Computed values

According to r2SCAN, Ga₂BP₃ [Cmc2₁, No. 36] (-0.75% uniaxial deformation along [010]) has a strain energy per atom of 0.617 meV/atom and a σ_uniaxial (tensile > 0) of -1.569 GPa.

According to PBEsol, LiNaSe [P4/nmm, No. 129] has a heat of formation of -1.17 eV per atom.